crystal, system, method, remark, result
hydroxylated (001) face of monoclinic-phase ZrO2 bearing 7.5 bridging OH groups per square nanometer, "Cl atom (in Cl3Hf; bonded to Hf; one of 2 alike) of the adsorbed product of the step O-H* + HfCl4 → O-HfCl3* + HCl, at a coverage of 0.93/nm²", HSE06 ΔSCF on r2SCAN+rVV10 geometries, "its lab check passed, but had no case like this; the product may have lower forms", binding energy Eb of the chlorine 2p3/2 level with respect to the vacuum level of the surface without adsorbates (calibrated to one measured line) 203.25 eV
surface reaction BH3(ads) + Br(ads) → BH2(ads) + HBr(ads) on Mo(110) bearing 6.2 preadsorbed Br per nm², surface cell area 1.12 nm², RPBE//rev-vdW-DF2, "the barrier may be too high, as the path starts above the reactants' lowest state", "reaction barrier referenced to the separately adsorbed reactants 2.51 eV; Ea of the reverse step, with the products adsorbed apart as the reference 0.71 eV"
"substrate-free Hf0.5Zr0.5O2 film 5 cation layers thick, cut parallel to the (111) plane of the monoclinic P21/c crystal", "alternating Hf and Zr planes, +3% biaxial strain, clean surfaces", one-shot HSE06 on r2SCAN+rVV10 orbitals and geometries, this method missed its lab check; the k-mesh can miss a band edge, ionisation potential from the bulk valence band maximum averaged over the two faces 7.80 eV
methylated amorphous SiO2 with 2.8 Si-CH3/nm² and 1.4 OH/nm² (model of SiOCH), "reaction O-H* + CoCp2 → O-Co(C5H5)* + CpH (CoCp2 = bis(cyclopentadienyl)cobalt) at a full inhibitor layer of bis(dimethylamino)dimethylsilane (bound by SiMe2(NMe2)2 + H* → SiC4H12N* + C2H7N; 0.7 per nm²), 1.45 nm² supercell", HSE06-D3(BJ)//r2SCAN+rVV10, not checked against measurements; its electronic state is in doubt; one patch of a glass that a learned potential made; the slab may have a lower form, "ΔE, separated reactants → separated products 1.29 eV"